First-principles data

compound & symmetry & case & measured & method & remark & electron effective mass [m₀] \\
\hline
rhombohedral AuBiSSe & R3m, rhombohedral & at 3 GPa & - & PBEsol & - & 0.19 \\
orthorhombic Sr$_2$Ca$_2$As$_2$O & Cmm2, orthorhombic & ε$_{biax}$ = +1% in the (100) plane & - & r2SCAN & - & 0.31 \\
tetragonal ordered Cs$_{0.6}$Na$_{0.4}$Cl & P4/mmm, tetragonal & - & - & PBE & - & 0.44 \\
hexagonal ordered W$_{0.5}$Mo$_{0.5}$S$_2$ & P$\bar{6}$m2, hexagonal & - & - & PBE+D3(BJ) & - & 0.56 \\
bismuth(III) sulfide & - & 2D slab, biaxially strained in plane by -2% & - & PBEsol & - & 0.15 \\
tetragonal NaLiB$_2$O$_4$ & I$\bar{4}$, tetragonal & -3.6% [110] uniaxial strain, lateral dimensions fixed & - & PBE+D3(BJ) & doubtful: the cell isn't fully relaxed & 0.67 \\
orthorhombic ZrP$_2$S$_6$ & Fdd2, orthorhombic & ε$_{biax}$ = -2.4% in the (100) plane & - & PBE & doubtful & 2.00 \\
YScInN3 & Imm2 & +3.6% shear strain between [001] and [100] & - & r2SCAN+rVV10 & - & 0.42 \\
orthorhombic Ga$_6$P$_5$As & C222, orthorhombic & - & - & PBEsol & doubtful & 0.39 \\
tetragonal MgSn$_3$O$_4$ & P4mm, tetragonal & - & - & optB88-vdW & - & 0.48 \\
CuPt-type In$_{0.5}$Ga$_{0.5}$P & - & +1% [0001] uniaxial strain & In0.5Ga0.5P (partially ordered, R3m): electron mass 0.08 m_e (film, from linear shift of interface free-electron to acceptor line in GaAs/In0.5Ga0.5P heterostructure, magneto-photoluminescence) & PBEsol & - & 0.07 \\
orthorhombic SiCO$_4$ & C222$_1$, orthorhombic & -3.6% [001] uniaxial strain, lateral dimensions fixed & - & PBEsol & - & 0.57 \\
orthorhombic ordered Mo$_{0.75}$W$_{0.25}$S$_2$ & Pmm2, orthorhombic & ε$_{biax}$ = -0.8% in the (010) plane & - & GFN1-xTB (tight binding) & doubtful: it relaxed to a cell whose proportions differ from the given one's by over 8% & 0.87 \\
orthorhombic KLaZr$_2$O$_6$ & Amm2, orthorhombic & - & - & SCAN & - & 0.72 \\
monoclinic Ba$_4$InNbO$_8$ & C2/m, monoclinic & ε$_{biax}$ = +1% in the (100) plane & - & PBE & doubtful & 2.05 \\
orthorhombic CdZn$_3$S$_2$Se$_2$ & Cmm2, orthorhombic & ε$_{biax}$ = +2.4% in the (100) plane & - & PBEsol+D3 & - & 0.12 \\